DFT results

At the r²SCAN+rVV10 level, Cs2GeTeSe2 (C2/m, no. 12) shows a heat of formation of -0.97 eV atom⁻¹.
At the r²SCAN+rVV10 level, BaLa2O4 (R-3m, no. 166) shows a heat of formation of -3.48 eV atom⁻¹.
At the r2SCAN level, LiTiAl6 (P4/mmm, no. 123) shows a heat of formation of -0.25 eV atom⁻¹.
According to r2SCAN, Ti2Ir (I4/mmm) has a heat of formation of -0.78 eV atom⁻¹.
At the HSEsol level, magnesium telluride (F-43m, no. 216) shows a heat of formation of -1.01 eV atom⁻¹. Experimentally, MgTe (wurtzite (B4), P63mc) has a formation enthalpy of -208 kJ/mol (298 K).
At the r²SCAN+rVV10 level, La2YO3 (P-3m1) shows a heat of formation of -3.16 eV atom⁻¹.
At the r²SCAN+U+rVV10 level, Li2Ni4O5 (P-3m1) shows a heat of formation of -1.44 eV atom⁻¹.
According to HSEsol, LiP3H2 (P6_122, no. 178) has a heat of formation of -0.21 eV atom⁻¹.
According to HSE06, Mg4(CN2)N2 (Pnma) has a heat of formation of -0.64 eV atom⁻¹.
At the r2SCAN level, GeSi35C36 (P3m1, no. 156) shows a heat of formation of -0.26 eV atom⁻¹.
According to PBEsol, TaVBC (Cmcm, no. 63) has a heat of formation of -0.78 eV atom⁻¹.
At the r2SCAN level, CaTa2O4 (P-6m2, no. 187) shows a heat of formation of -2.87 eV atom⁻¹.